DFT results

SiHBr3(a) → SiBr3(a) + H(a) on the Si-terminated (10-12) face of NbSi2; optB88-vdW//rev-vdW-DF2 (remark: the same calculation in rev-vdW-DF2 missed its lab check; no saddle was found on the path); barrier along the proposed path, relative to the adsorbed reactant: 0.02 eV; peak energy of the proposed reaction pathway with respect to the gaseous reactant: -0.54 eV
on Ru(10-15), the step Ru(cyclo-C(CH2CH3)CCHCHCH)(a) → Ru(a) + cyclo-C(CH2CH3)CCHCHCH(a); optB88-vdW//rev-vdW-DF2 (remark: the same calculation in rev-vdW-DF2 missed its lab check; no saddle, and the path may rise further); barrier along the proposed path, relative to the adsorbed reactant: 0.69 eV